First-principles data

Formula; System; Method; Remark; Energy of the pre-reaction complex relative to the gas-phase molecule and the bare glass [eV]
Si₂₈B₆P₄O₇₅ model of BPSG with three B and two P for every 14 Si; reaction P-O + NH3 → P-NH2 + H-O of one molecule with one P-O bond, single representative site, bond length 1.56 Å, bond angle 151° at the leaving O, nearest neighbors 4 O for the attacked P and 1 P and 1 Si for the leaving O; r2SCAN on r2SCAN+rVV10 geometries; "not checked against measurements; the glass is a bond-switching model"; -0.13
hydrogenated amorphous SiC with 42 atomic percent hydrogen (simulated as Si₄₀C₄₄H₆₀); reaction Si-H + NH3 → Si-NH2 + H2 of one molecule with one Si-H bond, at one 1.5 Å Si–H bond selected for a low transition-state energy, attacked Si coordinated by 1 H and 3 C, leaving H by 1 Si; r2SCAN+rVV10; "not checked against measurements; the glass is a bond-switching model"; -0.29
fluorosilicate glass (SiOF) with 7% F (modelled as Si36F8O68); reaction Si-O + H2 → Si-H + H-O of one molecule with one Si-O bond, at one 1.62 Å bond picked for a low transition state, with the attacked Si bonded to 1 F and 3 O, and the leaving O to 2 Si at an angle of 135° to the bond; r2SCAN on r2SCAN+rVV10 geometries; "not checked against measurements; the glass is a bond-switching model"; -0.03
organosilicate glass (SiCOH) with CH2 as a quarter of its bridges (modelled as Si32C16O48H32); reaction Si-O + HBr → Si-Br + H-O of one molecule with one Si-O bond, at one 1.62 Å bond picked as typical, with the attacked Si bonded to 4 O, and the leaving O to 2 Si at an angle of 144° to the bond; rev-vdW-DF2 on r2SCAN+rVV10 geometries; "not checked against measurements; the glass is a bond-switching model"; 0.31
Ga₂O₃ in non-crystalline form; reaction Ga-O + H2O → Ga-OH + H-O of one molecule with one Ga-O bond, single site chosen for a low-energy product: bond length 1.79 Å, Ga under attack with 4 O neighbors, departing O with 2 Ga neighbors and a bond angle of 103°; r2SCAN on r2SCAN+rVV10 geometries; "not checked against measurements; a learned potential made the glass; other bonds change too; the search is unsure in glasses with a metal"; -0.76
non-crystalline SiOCN with 11 atom % H (represented by Si₄₀O₄₀N₁₈C₁₀H₁₄); reaction Si-C + HF → Si-F + H-C of one molecule with one Si-C bond, scission of one 1.98 Å bond chosen for its low-energy product, with 3 O and 1 C around the attacked silicon and 2 H and 2 Si around the leaving carbon, whose other bonds lie 101°, 102° and 140° from it; rev-vdW-DF2 on r2SCAN+rVV10 geometries; "not checked against measurements; the glass is a bond-switching model"; -0.51
amorphous hydrogenated silicon-rich nitride (SiN:H) with 13 atomic percent hydrogen (simulation cell Si₅₂N₅₆H₁₆); reaction Si-H + H2O → Si-OH + H2 of one molecule with one Si-H bond, at one 1.48 Å bond picked as typical, with the attacked Si bonded to 1 H, 2 N and 1 Si, and the leaving H to 1 Si; r2SCAN+rVV10; "not checked against measurements; the glass is a bond-switching model"; -0.16
amorphous SiO₂ network averaging 1/6 OH group per Si atom (model stoichiometry Si₃₆O₇₅H₆); reaction Si-O + H2 → Si-H + H-O of one molecule with one Si-O bond, breaking one 1.64 Å bond, chosen for its low saddle-point energy, between an attacked Si with 4 O ligands and a leaving O linking 2 Si at an angle of 120°; rev-vdW-DF2 on r2SCAN+rVV10 geometries; "not checked against measurements; the glass is a bond-switching model"; -0.18
HfO₂ in non-crystalline form; reaction Hf-O + NH3 → Hf-NH2 + H-O of one molecule with one Hf-O bond, at one 1.92 Å bond selected for low transition-state and product energies, attacked Hf coordinated by 7 O, leaving O by 2 Hf, Hf–O–Hf angle 113°; PBE0-D3(BJ) on r2SCAN+rVV10 geometries; "not checked against measurements; a learned potential made the glass; other bonds change too; the search is unsure in glasses with a metal"; -0.72
P-doped silica glass (PSG, atomic P/Si = 1/8, Si₃₂P₄O₇₄ supercell); reaction P=O + HF → P(F)-OH of one molecule with one P=O bond, at one 1.46 Å bond chosen for a low-energy saddle point, where the P under attack has 4 O neighbours and the O of the double bond has 1 P; rev-vdW-DF2 on r2SCAN+rVV10 geometries; "not checked against measurements; the glass is a bond-switching model"; -0.50
Hf₂Si₂O₅N₂ in non-crystalline form; reaction Hf-N + H2O → Hf-OH + H-N of one molecule with one Hf-N bond, at one 2.08 Å bond picked for a low transition state and for a low product, with the attacked Hf bonded to 3 N and 2 O, and the leaving N to 1 Si and 2 Hf at angles of 97° and 117° to the bond; r2SCAN+rVV10; "not checked against measurements; a learned potential made the glass; other bonds change too; the search is unsure in glasses with a metal"; -0.87
Si₂N₂O in non-crystalline form; reaction Si-N + H2O → Si-OH + H-N of one molecule with one Si-N bond, one representative 1.75 Å bond, attacked Si coordinated by 1 O and 3 N, leaving N by 3 Si at 87° and 134° to that bond; r2SCAN on r2SCAN+rVV10 geometries; "not checked against measurements; a learned potential made the glass; other bonds change too"; 0.37